Simulation summary

Compound & System & Theory & Remark & Result \\
\hline
hydrogen diffusion from below toward the Mo(100) surface & the most weakly bound atom of an adsorbed layer of 10.1 H atoms/nm² (8 per cell), with the others left on the surface, from its most stable site 2.15 to 4.3 Å deep to that up to 2.15 Å deep & BEEF-vdW on rescaled rev-vdW-DF2 geometries & not checked against measurements & zero-point-exclusive overall barrier height 0.21 eV \\
OCH$_3$-terminated α-cristobalite SiO$_2$(101) at 4.9 OCH$_3$ nm⁻² & etch step (*O)3Si(OCH3) + HF(g) + HF(g) → (*O)2SiF(OCH3) + *OH + HF(g) (HF breaking the Si-O back bond, with a second HF as the proton's relay), 1.63 nm² cell & r²SCAN+rVV10 & this method missed its lab check on barriers; a better way to the gas may need less & overall reaction barrier, taken as the greatest climb from any state to a later one on the energy profile including desorption 1.33 eV \\
Ge(111):H with one H per top Ge & etch step (*Ge)Ge(OH)3 + H(g) → *Ge• + GeH(OH)3(g) (H• breaking the last Ge-Ge back bond), 1.25 nm² cell & rev-vdW-DF2//r²SCAN+rVV10 & r2SCAN+rVV10 missed its lab check on barriers; no saddle was found; semilocal DFT tends to lower or remove radicals' barriers & effective barrier including desorption, defined as the largest rise from any state to a later state 0.30 eV \\
inward hopping of Si at the Rh (111) facet & 1.8 Si atoms/nm², from its most stable site on the surface to that 2.15 to 4.3 Å deep & BEEF-vdW on rescaled rev-vdW-DF2 geometries & not checked against measurements; the saddle leads to a state with a displaced host atom & zero-point-exclusive overall barrier height 2.64 eV \\
ScF3(100) at its fivefold site & ligand transfer F* + AlCl(CH3)2 → CH3* + AlFCl(CH3), which hands CH3 to a top Sc atom (originally bonded to 5 F; already with 1 CH3 in place of as many F), 1.62 nm² cell & HSE06-D3(BJ)//r²SCAN+rVV10 & r2SCAN+rVV10 missed its lab check on barriers; a higher saddle may lie on the way; a lower path may exist; other bonds change too; the product has a lower form & effective barrier including desorption, defined as the largest rise from any state to a later state 3.96 eV \\
clean RuO$_2$(110) slab & etch step *Ru + *OH + HCl(g) → *Ru-Cl + H2O(g) (HCl turning OH into H2O; once the site has reacted with 1 HCl), 1.18 nm² cell & r²SCAN+rVV10 & not checked against measurements; a better way to the gas may need less; no saddle was found; r2SCAN+rVV10's magnetism here may be an artefact & effective barrier including desorption, defined as the largest rise from any state to a later state 2.48 eV \\
outward diffusion of C at the Si/Ti-terminated TiSi(210) surface & axes b < c < a, 1.0 C atoms/nm², from its most stable site up to 2.15 Å deep to that on the surface & BEEF-vdW on rescaled rev-vdW-DF2 geometries & not checked against measurements; a host atom moved far off its site & zero-point-exclusive overall barrier height 0.86 eV \\
clean surface of amorphous InGaZnO$_4$ & etch step *In + *OH + HCl(g) → *In-Cl + H2O(g) (HCl turning OH into H2O, with its Cl going to In; once the site has reacted with 1 HCl), 1.16 nm² cell & r²SCAN+rVV10 & not checked against measurements; a higher saddle may lie on the way; one patch of a glass that a learned potential made; other bonds change too; the path doesn't form the gaseous product; the reference surface relaxed to a lower form & effective barrier including desorption, defined as the largest rise from any state to a later state 1.26 eV \\
clean (100) facet of MgO & etch step *Mg + *OH + HBr(g) → *Mg-Br + H2O(g) (HBr turning OH into H2O; once the site has reacted with 1 HBr), 1.41 nm² cell & RPBE//r²SCAN+rVV10 & not checked against measurements; a barrierless path may exist; a higher saddle may lie on the way; includes a rearrangement after desorption & overall reaction barrier, taken as the greatest climb from any state to a later one on the energy profile including desorption 0.95 eV \\
F-terminated β-Ga$_2$O$_3$(010) (11.6 F/nm²) & ligand transfer F* + SnCl4 → Cl* + SnFCl3, which hands Cl to a top Ga atom (originally bonded to 3 F and 2 O), 1.37 nm² cell & ωB97M-V//r²SCAN+rVV10 & r2SCAN+rVV10 missed its lab check on barriers; a higher saddle may lie on the way; a lower path may exist; a more strongly bound state lies off this path; the barrier may be largely the molecule's release from another site; the surface is metastable, as it has a lower form & effective barrier including desorption, defined as the largest rise from any state to a later state 1.47 eV \\
inward hopping of O at the Ru (10-11) facet & the most weakly bound atom of an adsorbed layer of 4.5 O atoms/nm² (3 per cell), with the others left on the surface, from its most stable site up to 2.15 Å deep to that 2.15 to 4.3 Å deep & BEEF-vdW on rescaled rev-vdW-DF2 geometries & not checked against measurements & zero-point-exclusive overall barrier height 2.53 eV \\
inward diffusion of N at the Co/Si-terminated CoSi(100) surface & the most weakly bound atom of an adsorbed layer of 5.1 N atoms/nm² (4 per cell), with the others left on the surface, from its most stable site up to 2.15 Å deep to that 2.15 to 4.3 Å deep & RPBE on rescaled rev-vdW-DF2 geometries & not checked against measurements; magnetic, but relaxed without spin; the saddle leads to a state with another adatom moved & zero-point-exclusive overall barrier height 2.52 eV \\
hydroxylated HfO$_2$ (monoclinic) (-111), 2.3 terminal + 2.3 bridging OH/nm^2 & reaction O-H* + O-Hf(OMe)3* → (O)2Hf(OMe)2* + MeOH (later ligand exchange; following O-H* + Hf(OMe)4 → O-Hf(OMe)3* + MeOH; the grafted Hf is bonded to two O of the surface), 1.31 nm² cell & ωB97M-V//r²SCAN+rVV10 & r2SCAN+rVV10 missed its lab check on barriers; the path ends above the lowest product, and the step's own rise may be far lower & energetic span of the reaction path, desorption included (largest rise from any state to a later one) 3.71 eV \\
N penetration into hexagonal MoSi$_2$ through its Si-terminated (10-11) surface & the most weakly bound atom of an adsorbed layer of 5.6 N atoms/nm² (4 per cell), with the others left on the surface, from its most stable site on the surface to that up to 2.15 Å deep & BEEF-vdW on rescaled rev-vdW-DF2 geometries & not checked against measurements; the layer reconstructs the surface, and other reconstructions may be lower; metastable, as a structure with another adatom moved lies lower; a whole plane shifted sideways, so it may depend on the slab's size; a lower route may have been missed; the saddle leads to a state with another adatom moved & zero-point-exclusive overall barrier height 1.14 eV \\
OH-terminated amorphous Ta$_2$O$_5$ (4.7 OH nm⁻²) & etch step *Ta + *OH + HBr(g) → *Ta-Br + H2O(g) (HBr turning OH into H2O), at a site with one Ta that starts bonded to O at 1.86, O at 1.90, O at 1.93, O at 1.97, O at 2.16 and O at 2.17 Å, 1.27 nm² cell & rev-vdW-DF2//r²SCAN+rVV10 & not checked against measurements; a barrierless path may exist; a better way to the gas may need less; a higher saddle may lie on the way; one patch of a glass that a learned potential made; the saddle covers only a later part of the step; the surface is metastable, as it has a lower form & overall reaction barrier, taken as the greatest climb from any state to a later one on the energy profile including desorption 0.48 eV \\
inward diffusion of S at the Al-terminated γ-TiAl(110) surface & indices of the four-atom cell, 1.5 S atoms/nm², from its most stable site up to 2.15 Å deep to that 2.15 to 5 Å deep & BEEF-vdW on rescaled rev-vdW-DF2 geometries & not checked against measurements; metastable, as a structure with a displaced host atom lies lower & zero-point-exclusive overall barrier height 2.30 eV \\